Calculated properties

Task: estimate the HSE06 result for an oxygen monovacancy next to a lanthanum atom occupying a zirconium lattice site in zircon (ZrSiO4) (charge +2, spin 1/2, about C1 symmetry, nucleus: Zr with 8 O at 2.05 to 2.31 Å, 2.12 Å from the atom with the most spin) (remark: the defect's images may have set the spin's place; the isotropic part is numerically unsure by about 3 MHz; the isotropic part lacks core polarization).
Answer: a_iso(⁹¹Zr) 10.9 MHz

Q: What does PBEsol on rescaled r2SCAN geometries give for the Ni_Mo-O_i pair in Mo in Im-3m (pair at 2.76 Å in a cell of 108 lattice sites, no bridging host atoms, 5 Mo in the first shell of O) (remark: not checked against measurements; the interaction reaches far, so further shells and periodic images may matter)?
A: The E_bind (> 0 attractive, < 0 repulsive) is 0.496 eV.

Task: estimate the r2SCAN result for SiC in F-43m (under hydrostatic tension).
Answer: E_strain at 12% mean linear strain 674.6 meV/atom, E_strain at 14% mean linear strain 868.4 meV/atom, E_strain at 16% mean linear strain 1072.7 meV/atom, E_strain at 18% mean linear strain 1284.0 meV/atom and E_strain at 20% mean linear strain 1499.3 meV/atom

Task: estimate the r2SCAN ΔSCF result for an O atom (neighbours Ga at 1.86 Å (which has 4 O), Ga at 1.88 Å (4 O), Zn at 2.02 Å (4 O), Zn at 2.18 Å (4 O); H at 2.25 Å; 2.25 Å from the defect) at interstitial H (charge -1; as H on metal; nearest metals Zn at 1.7 Å, Ga at 1.9 Å, Zn at 2.1 Å, Ga at 2.4 Å and Zn at 2.9 Å) in a-InGaZnO (In:Ga:Zn = 1:3:6) (remark: not checked against measurements; a learned potential made the glass; usually not the lowest form at this charge; without the cell's charged background, about 0.2 eV higher per unit of positive charge).
Answer: EB(O 1s) − ⟨EB(O 1s, defect-free film)⟩ 0.71 eV

Task: estimate the PBEsol result for the band of the Si-H stretch of SiH bonded to three Si (2 modes per cell) at the reacting site after the step Ga(CH3)3(g) → Ga(CH3)2* + CH3* (at two bonded surface atoms (bare Si and bare Si)) on otherwise H-passivated (110) surface of Si (cell area 1.3 nm²) (remark: the product may have lower forms).
Answer: intensity-weighted mean harmonic frequency 2045 1/cm

Q: What does HSE06 ΔSCF give for an O atom (bonded to 2 Si at 1.60 to 1.64 Å with an angle of 145°; 3.2 Å from the defect's centre; 0.8 Å into the amorphous SiO2 from the interface) at a Si dangling bond (backed by two Si and one Ge, a model of the Pb1 centre) (charge -1; 0.7 Å into the Si0.5Ge0.5 from the interface) in a stack of SiO2/strained-Si0.5Ge0.5(001) (in-plane lattice constant of Si) (remark: atoms' shifts narrowly missed their lab check; one small model of the interface; the alloy is an ordered stand-in)?
A: The O 1s BE shift vs. the same atom without the defect is -0.72 eV.

Task: estimate the HSE06 on r2SCAN geometries result for an In atom (with a share of the trapped electrons; neighbours O at 2.16, 2.17, 2.24 and 2.31 Å; nearest metal Ga at 2.94 Å; 1.8 Å from the defect) at an O vacancy holding one H (charge -1; as H on metal; the missing O was bonded to 1 In and 2 Ga; nearest metals In at 1.8 Å, Ga at 1.8 Å, Ga at 2.4 Å, Ga at 3.2 Å and Ga at 3.3 Å) in a-InGaZnO (In:Ga:Zn = 1:4:1) (remark: such values missed their lab check, which had only other elements; a learned potential made the glass; metals trap two of the electrons, and in HSE06 such forms are almost never as stable as charge +1; the sign means little, as η is near 1).
Answer: ¹¹⁵In C_Q -97 MHz and asymmetry parameter η of the electric field gradient tensor 0.98

Q: What does rev-vdW-DF2//r2SCAN+rVV10 give for the reaction O-H* + Zr(OMe)4 → O-Zr(OMe)3* + MeOH (first ligand exchange) on hydroxylated monoclinic ZrO2(-111) surface bearing 4.5 bridging OH per nm² (1.33 nm² supercell) (remark: not checked against measurements)?
A: The reaction energy from separated reactants to separated products is -2.47 eV, the ΔE_rxn from separated reactants to products still adsorbed on the surface is -3.04 eV and the desorption energy E_des of the gaseous product is 0.57 eV.

Q: What does r2SCAN+rVV10 give for a tetragonal P42/nmc ZrO2 (100) film sandwiched between Ru(0001) electrodes under short-circuit conditions (8 cation planes thick, clamped to the polar phase's lattice, pseudocubic indices, fourfold axis in the plane along the polar phase's long axis, hcp Ru strained to fit the film, abrupt single-domain model) (remark: not checked against measurements; the electrode is strained by up to 5.5%; the film's middle turned polar)?
A: The energy difference ΔE with respect to the equivalent polar-film capacitor is 41 meV per formula unit.

Q: What does HSE06 give for C on O's site next to Ca on Ga's site in β-Ga2O3 in C2/m (in its lowest form at each charge) (remark: the supercell may bias an open shell's anisotropy; not checked against measurements)?
A: The dE_f/dε for biaxial strain in the (001) plane, tension positive, q = 0 is -207 meV/% and the ∂E_form/∂ε for [100] uniaxial loading with free lateral relaxation, tensile strain positive, charge 0 is -13 meV/%.

Task: estimate the PBEsol on HSE06 geometries result for a niobium atom occupying a hafnium lattice site next to an indium atom occupying a hafnium lattice site in m-HfO2 (charge +1, spin 1/2, about C1 symmetry, nucleus: Nb with 7 O at 1.88 to 2.26 Å, part of the defect, 3.75 Å from the atom with the most spin) (remark: not checked against measurements).
Answer: eQV_zz/h of the ⁹³Nb nucleus -51.6 MHz

Q: What does HSE06 give for Ge on Al's site next to a vacancy of Al in wurtzite AlN in P63mc (charge 0, spin 1, about C1 symmetry)?
A: The summed spin population Σρ(Al) is 0.01 electrons, the summed spin population Σρ(Ge) is 0.00 electrons and the summed spin population Σρ(N) is 1.99 electrons.

Q: What does PBEsol ΔSCF on r2SCAN geometries give for a silicon atom occupying a gallium lattice site next to an aluminum atom occupying a gallium lattice site in alpha-GaN (charge +1, atom: Al with 4 N at 1.88 to 1.95 Å, part of the defect) (remark: such values missed their lab check, which had only other elements)?
A: The Al 2p binding energy minus that of aluminum substituting for gallium in charge state 0 is 0.55 eV.

Q: What does HSE06 on r2SCAN+rVV10 geometries give for Ca-Ti co-doped wurtzite AlN with 8.33% Ca and 8.33% Ti on the cation sites ((0001) film, -2% biaxial strain, one Al40Ca4Ti4N48 SQS, lowest-barrier unconstrained switching path found, 48 f.u.) (remark: not checked against measurements)?
A: The ferroelectric switching energy barrier is 84.1 meV per formula unit.

Q: What does RPBE//rev-vdW-DF2 give for the reaction Ru(CH2CHCH2)2(cod)* → Ru(cyclo[CCH2CH2CHCHCH2CH2CH])(CH2CHCH2)2* + H* on Ru(0001) precovered with 10.1 H per nm² (1.59 nm² cell, cod: 1,5-cyclooctadiene) (remark: the search may have missed a lower arrangement of the layer)?
A: The transition-state destabilization relative to the clean surface, both energies referenced to the gas (positive = less stable) is 0.77 eV.

Task: estimate the r2SCAN+rVV10 result for the reaction ZrCl4 → ZrCl3* + Cl* (dissociative adsorption) on clean amorphous InGaZnO4 surface (1.16 nm² supercell) (remark: one patch of a glass that a learned potential made).
Answer: change in zero-point energy from the adsorbed initial state to the transition state 0.00 eV, ZPE(TS) − ZPE(separated reactants) 0.04 eV, ΔE_ZPE for reactant adsorption before reaction 0.04 eV and ZPVE correction to the reaction energy from separated reactants to the product 0.04 eV

Task: estimate the harmonic transition-state theory on rev-vdW-DF2 result for the reaction Ir(C2H4)2(acac)* → Ir(C2H4)2* + acac* on Ir(111) precovered with 5.6 CO per nm² (1.61 nm² cell, acac: acetylacetonate) (remark: this method missed its lab check on clean surfaces' barriers; DFT didn't follow the whole path; may be too fast, as any rise to the separated fragments isn't counted).
Answer: log10 kf(200 °C) in s⁻¹ 6.0, log10 kf(300 °C) in s⁻¹ 7.2, log10 kf(400 °C) in s⁻¹ 8.1 and log10 of the unblocked reaction probability per gas-surface encounter at 300 °C (no blocking by the layer) -0.1

Q: What does HSE06 give for the hydrogen interstitial (H_i) in the vicinity of the Si(001)–SiO2 interface (structural model 2) (7.0 Å on the Si side of interface 2, coordinated by 2 Si at charge +1 and by 1 Si at charge -1) (remark: one site in one model; its depth differs with its charge; this method missed its lab check)?
A: The defect level (+1/-1) above EV of silicon is 0.77 eV, the (+1/-1) charge transition level below the CBM of Si is 0.36 eV, the Et − Ev (+1/-1), a-SiO2 is 4.51 eV and the conduction band minimum of amorphous SiO2 minus the (+1/-1) charge transition level is 2.96 eV.

Q: What does LAK on r2SCAN geometries give for an O atom (bonded to 3 Ga at 1.91 to 2.07 Å) in amorphous Ga-Zn oxide (Ga:Zn = 5:1) (defect-free, quenched sample 6) (remark: such values missed their lab check; a learned potential made the glass)?
A: The NQCC C_Q for ¹⁷O is 4.44 MHz.

Q: What does CCSD(T)//ωB97X-D3(BJ) give for gas-phase Sc(i-Pr)Cl2 → ScCl2 + i-Pr (remark: not checked against measurements)?
A: The bond dissociation energy at 0 K is 3.09 eV.

Task: estimate the PBEsol on HSE06 geometries result for an aluminum atom occupying a silicon lattice site next to an aluminum atom occupying a silicon lattice site in sinoite (Si2N2O) (charge +1, spin 3/2, about C1 symmetry, nucleus: O with 2 Si at 1.61 to 1.65 Å, 4.16 Å from the atom with the most spin) (remark: not a gapped ground state in this method).
Answer: ¹⁷O Fermi contact term -2.24 MHz, A_dip(¹⁷O) (A∥ = A_iso + 2A_dip) -1.83 MHz, electric quadrupole interaction constant eQV_zz/h of O-17 -4.58 MHz and Voronoi atomic spin population ρ 0.032 electrons

Q: What does PBEsol give for cleavage through a sheet of Cr on Co sites in the (0001) plane of Co in P63/mmc (4.78 Cr per nm² or 1 per 4 primitive cells of the plane, neutral cell, cut between atomic planes 1.98 Å apart) (remark: not checked against measurements)?
A: The relaxed cleavage energy (sum over both faces) is 5.25 J m⁻².

Task: estimate the binary-encounter-Bethe (BEB) theory on G0W0 levels//ωB97X-D3(BJ) result for gaseous Ga(NMe3) (name: (trimethylamine)gallium) (remark: not checked against measurements).
Answer: total electron impact ionisation cross-section at 8 eV 1.88 Å², total electron impact ionisation cross-section at 10 eV 2.85 Å², total electron impact ionisation cross-section at 12 eV 3.77 Å², total electron impact ionisation cross-section at 15 eV 5.25 Å², total electron impact ionisation cross-section at 20 eV 8.32 Å² and total electron impact ionisation cross-section at 30 eV 12.6 Å²

Q: What does transition-state theory on r2SCAN+rVV10 give for the reaction O-Ta(NtBu)(NEtMe)2* + H2O → O-Ta(NtBu)(NEtMe)(OH)* + HNEtMe (co-reactant's ligand exchange; following O-H* + Ta(NtBu)(NEtMe)3 → O-Ta(NtBu)(NEtMe)2* + HNEtMe; the grafted Ta is bonded to one O of the surface) on α-cristobalite SiO2(101) with 4.9 single silanols per nm² (1.63 nm² cell) (remark: this method missed its lab check on barriers; a higher saddle may lie on the way; a lower path may exist; the products lie above the transition state; the reference surface relaxed to a lower form)?
A: The log10 of the reaction rate per free site (s⁻¹) from the gas phase at 1 Torr and 100 °C is 4.2, the log10 of the reaction rate per free site (s⁻¹) from the gas phase at 1 Torr and 200 °C is 3.4, the log10 of the reaction rate per free site (s⁻¹) from the gas phase at 1 Torr and 300 °C is 3.0, the log10 of the reaction rate per free site (s⁻¹) from the gas phase at 1 Torr and 400 °C is 2.6, the log10(k/s⁻¹) from the adsorbed state at 100 °C is 6.4 and the log10(k/s⁻¹) from the adsorbed state at 200 °C is 7.5.